Simulation summary

* Heusler HoPbPd2: r2SCAN, quasi-harmonic to first order mean linear thermal expansion at 300 K by r2SCAN 21.8 10⁻⁶/K, mean Grüneisen parameter at 300 K by r2SCAN 3.37, thermal pressure coefficient at 300 K by r2SCAN 7.06 MPa/K
* V3IrB4 (vanadium iridium boride) (space group #187): r²SCAN formation energy -0.70 eV/atom
* Li-Mg-Ir compound Li2MgIr2 (space group #139): r2SCAN+rVV10 density 9.41 g/cm³, cohesive energy 4.11 eV/atom, states at Fermi level 0.737 per eV per atom
* Sr2Se (space group P4/nmm): PBE formation energy -1.31 eV/atom
* As2BaGeO8 (space group #12): r²SCAN formation energy -1.89 eV/atom
* Li2BiInS4 (space group P2/m): r²SCAN static dielectric constant 52.2
* NaBaSb (sodium barium antimonide) (space group #189): HSE06 theoretical least direct gap 1.35 eV
* ZrSn6F16 (space group C2/c): r²SCAN electronic permittivity 3.08
* beta-TaON (space group P21/c): r²SCAN density 10.95 g/cm³, energy above competing phases -53 meV/atom, cohesive energy 7.37 eV/atom
* O3PoRa (space group #221): r2SCAN+rVV10 density 9.23 g/cm³, energy above competing phases -47 meV/atom, cohesive energy 4.52 eV/atom, states at Fermi level 0.00 per eV per atom
* Ce-Ni-Sn compound CeNiSn (space group #216): r²SCAN net magnetic moment 0.00 μB/atom
* BaCa3Zr4O12 (space group R3): r²SCAN formation energy -3.58 eV/atom